First-principles data

HSE predicts that CsRbHgSn (Amm2) has a calculated widest gap in the density of states around EF of 0.677 eV and a calculated E_LUMO − E_HOMO of 0.677 eV.

As measured, GeSb4Te7 (amorphous) has an optical gap of 0.5 eV (film, optical transmission). Hartree-Fock gives Ge-site Mn in hexagonal GeSb4Te7 (P-3m1) (1 in 4) a calculated widest gap in the density of states around EF of 4.451 eV and a calculated E_LUMO − E_HOMO of 4.451 eV.

r²SCAN predicts that a neutral Pb-site vacancy in CsPbIrH6 (P3m1) (72-atom cell) has a calculated widest gap in the density of states around EF of 1.465 eV and a calculated E_LUMO − E_HOMO of 0.086 eV.

DD-RSH-CAM gives Re substituting for Mn in K2MnCl4Br2 (I4/mmm) (1 in 4) (remark: doubtful) a calculated widest gap in the density of states around EF of 1.694 eV.

GGA-PBEsol gives O-site Cl (next to 2 La and 3 Y) in LaY4LuO9 (Cm) (1 in 27) a calculated widest gap in the density of states around EF of 3.716 eV and a calculated E_LUMO − E_HOMO of 0.000 eV.

In the lab, undoped Ag2ZnSiS4 (Pc) shows an optical gap of 3.28 eV. PBE0-1/3 gives Zn-site In in Ag2ZnSiS4 (Pc) (1 in 4) a calculated widest gap in the density of states around EF of 1.734 eV, a calculated E_LUMO − E_HOMO of 1.662 eV, a net μ_spin per cell of 1 Bohr magnetons and a maximum local spin moment of 0.251 Bohr magnetons.

HSE06+D3(BJ) predicts that a neutral S vacancy in Sb2OSSe (C2/m) (30-atom cell) has a calculated widest gap in the density of states around EF of 1.318 eV and a calculated E_LUMO − E_HOMO of 1.318 eV.

PBEsol0 gives Ga-site Cd (site 2 of 3) in In5Ga3Se7S (P1) (1 in 6) a calculated widest gap in the density of states around EF of 0.874 eV and a calculated E_LUMO − E_HOMO of 0.000 eV.